DFT results

crystal	space group	case	theory	remark	formation energy [eV]
Co<sub>5</sub>Ga<sub>3</sub>Sn<sub>2</sub>	P2<sub>1</sub>/m, No. 11	neutral native Sn interstitial (Sn<sub>i</sub>), 40-atom cell, μ<sub>i</sub> = μ<sub>i</sub>(pure element)	MACE-MPA-0 (machine-learned potential)	doubtful: a label or description may not fit the structure that was computed	1.30
TaSn3S7Se	P3m1	neutral Se-on-Sn antisite (site 3 of 3), 36-atom cell, from the pure elements	optB86b-vdW	doubtful: it includes the strain energy of another functional's geometry	2.04
Rb<sub>2</sub>VF<sub>4</sub>	I4/mmm, No. 139	neutral vacancy on the F sublattice (v<sub>F</sub>) (next to 2 V), 28-atom cell, μ<sub>i</sub> = μ<sub>i</sub>(pure element)	HSE06	doubtful: it includes the strain energy of another functional's geometry	6.47
NaHCN2	Pbcm	neutral O interstitial, 40-atom cell, from the pure elements	HSE06	-	0.05
Sr<sub>3</sub>LaFe<sub>4</sub>O<sub>12</sub>	Im-3m, No. 229	neutral C interstitial (C<sub>i</sub>), 40-atom cell, μ<sub>i</sub> = μ<sub>i</sub>(pure element)	HSE06	doubtful: it includes the strain energy of another functional's geometry	-0.83
Mg<sub>6</sub>GaSn	P4/mmm, No. 123	neutral C interstitial (C<sub>i</sub>), 32-atom cell, μ<sub>i</sub> = μ<sub>i</sub>(pure element)	PET-OMat-S (machine-learned potential)	-	0.55
Sr<sub>3</sub>Pd<sub>3</sub>Si	P-1, No. 2	neutral vacancy on the Pd sublattice (VPd) (next to 3 Si), 28-atom cell, μ<sub>i</sub> = μ<sub>i</sub>(pure element)	HSE06	doubtful: it includes the strain energy of another functional's geometry	2.35
CuAsO4	C2/c	neutral Cu-on-As antisite, 36-atom cell, from the pure elements	PBEsol	-	6.15
Mg<sub>2</sub>VRh<sub>5</sub>B<sub>2</sub>	P4/mbm, No. 127	neutral vacancy on the Rh sublattice (v<sub>Rh</sub>) (14-fold site), 40-atom cell, μ<sub>i</sub> = μ<sub>i</sub>(pure element)	r2SCAN+D3(BJ)-ATM	doubtful: it includes the strain energy of another functional's geometry	2.83
Ca<sub>2</sub>Pt<sub>4</sub>GaSn<sub>3</sub>	P-4m2, No. 115	neutral vacancy on the Ca sublattice (VCa), 30-atom cell, μ<sub>i</sub> = μ<sub>i</sub>(pure element)	PBEsol	-	3.26
Pd3SbO8	R-3m	neutral O vacancy (next to 2 Pd and 1 Sb), 24-atom cell, from the pure elements	MACE-MPA-0 (machine-learned potential)	-	2.22
Ti<sub>3</sub>Si	Pm-3n, No. 223	neutral vacancy on the Ti sublattice (VTi), Si-rich environment, 32 atoms per supercell	PBEsol	-	0.91
Ba<sub>2</sub>ZrTiO<sub>6</sub>	Fm-3m, No. 225	neutral Li interstitial (Li<sub>i</sub>), 40-atom cell, μ<sub>i</sub> = μ<sub>i</sub>(pure element)	WC	doubtful: it includes the strain energy of another functional's geometry	1.04
Nb<sub>4</sub>Ru	P-1, No. 2	neutral vacancy on the Nb sublattice (VNb) (next to 12 Nb and 2 Ru), Ru-rich environment, 35 atoms per supercell	r2SCAN	-	3.15
Ta<sub>5</sub>GaB<sub>2</sub>	Fmmm, No. 69	neutral vacancy on the Ga sublattice (VGa), 32-atom cell, μ<sub>i</sub> = μ<sub>i</sub>(pure element)	HSE06	doubtful: it includes the strain energy of another functional's geometry	4.45
K<sub>4</sub>CdBr<sub>6</sub>	R-3c, No. 167	neutral vacancy on the K sublattice (VK) (6-fold site), 44-atom cell, μ<sub>i</sub> = μ<sub>i</sub>(pure element)	r2SCAN	-	4.99
Li<sub>2</sub>PdTeO<sub>6</sub>	R3, No. 146	neutral Te-on-Pd antisite defect (TePd), 40-atom cell, μ<sub>i</sub> = μ<sub>i</sub>(pure element)	r2SCAN	-	-0.01
AgCu2Al	P4mm	neutral Ag-on-Cu antisite (8-fold site), 32-atom cell, from the pure elements	r2SCAN+SOC	-	0.56
In<sub>2</sub>TaNbN<sub>4</sub>	P-6m2, No. 187	neutral In-on-Nb antisite defect (InNb), 32-atom cell, μ<sub>i</sub> = μ<sub>i</sub>(pure element)	r2SCAN	-	4.86
Pd<sub>2</sub>AuAgSn<sub>4</sub>	P2/m, No. 10	neutral vacancy on the Sn sublattice (VSn) (next to 2 Ag, 1 Au and 3 Pd), 32-atom cell, μ<sub>i</sub> = μ<sub>i</sub>(pure element)	HSE06	doubtful: it includes the strain energy of another functional's geometry	1.65
SrCuO6I	P312	neutral O interstitial, 27-atom cell, from the pure elements	r2SCAN	doubtful: two programs disagree under PBEsol	1.54
ordered In<sub>0.75</sub>Al<sub>0.25</sub>N	Pm, No. 6	neutral vacancy on the In sublattice (VIn) (site 6 of 6), 32-atom cell, μ<sub>i</sub> = μ<sub>i</sub>(pure element)	HSE06	-	6.23
TiNbAl<sub>2</sub>	P4/mmm, No. 123	neutral Ti-on-Al antisite defect (TiAl), 32-atom cell, μ<sub>i</sub> = μ<sub>i</sub>(pure element)	r2SCAN	-	0.87
InGa<sub>2</sub>P<sub>2</sub>As	P3m1, No. 156	neutral vacancy on the Ga sublattice (VGa) (site 3 of 4), 36-atom cell, μ<sub>i</sub> = μ<sub>i</sub>(pure element)	PET-OMAD-S (machine-learned potential)	-	3.28